First-principles data

Task: estimate the LAK on r²SCAN geometries result for a Ga atom (bonded to 4 O; 3.32 Å from the defect) at an O vacancy (charge +2; the missing O was bonded to 1 In, 1 Ga and 1 Zn; nearest metals Ga at 2.0 Å, Zn at 2.1 Å, In at 2.3 Å, Ga at 2.6 Å and Ga at 3.3 Å) in low-density a-InGaZnO4 (ρ = 5.53 g/cm³) (remark: such values missed their lab check; a learned potential made the glass; includes a lasting rearrangement of the glass).
Answer: ⁷¹Ga QCC (C_Q) 26.3 MHz